Within HSE06, the neutral point defect V_Mg in MgSc2HfN4 (P2/m) (32-atom cell, from the pure elements) (remark: doubtful: it includes the strain energy of another functional's geometry) is found to have a formation energy of 7.1 eV.

Within HSE06, the (101) surface of Gd2O2Te (I4/mmm) (11.2 Å film) is found to have a maximum local spin moment of 6.851 μ_B.

A (1 0 0)-oriented surface of Cs2IrFCl5 (I4mm) (14.2 Å film) was studied in PBEsol, where its magnetic moment per atom equals 0.1 μB per atom.

Within TM, Y2Pd2Cu3 (C2/m) is found to have a density of electronic states g(E) within roughly 0.2 eV on either side of the Fermi level of 0.505 states/eV per atom.

The point defect Si_Al (site 2 of 2) in ordered In0.5Al0.5Sb (R3m) (1 in 8) was studied in PET-OMat-S+D3(BJ) (machine-learned potential), where its energy of substitution equals 1.1 eV.

Within TPSS, the point defect Pb_Si (site 1 of 8) in GeSi8C (R3m) (1 in 32) (remark: doubtful: it includes the strain energy of another functional's geometry) is found to have an energy of substitution of 2.2 eV.

KInI3 (R3) was studied in LDA (remark: doubtful: it includes the strain energy of another functional's geometry), where its formation energy equals -1.1 eV/atom.

The point defect W_Zr in ZrS (P4/nmm) (25% W) was studied in PBEsol (remark: doubtful: the average over energy may be far from the value at the Fermi level itself, and can even change the other way), where its density of electronic states g(E) within roughly 0.4 eV on either side of the Fermi level equals 0.698 states/eV per atom.

A neutral As interstitial in In2Al2AsSb3 (P1) (32-atom cell) was studied in r2SCAN+D4 (remark: doubtful), where its computed largest gap near E_F equals 0.457 eV.

ZrRhGe (Pnma) was studied in r2SCAN, where its a equals 6.627 Å, its unit-cell edge length b equals 3.999 Å, its c-axis lattice parameter equals 7.571 Å, its ρ_calc equals 8.831 g cm⁻³, its mean distance to the closest neighbouring atom equals 2.605 Å and its shortest interatomic distance d_min equals 2.495 Å.

Within LAK, Sc4Zr2Al2SiC (I4/mmm) (remark: doubtful: it includes the strain energy of another functional's geometry) is found to have a Sc2ZrAlC–Sc2ZrAlSi mixing energy (P4/mmm endmembers as reference) of -2.246 meV atom⁻¹.

A (1 0 1)-oriented surface of Rh5Zn (P4/mmm) (7.8 Å film) was studied in HSE12s, where its electron work function equals 4.5 eV.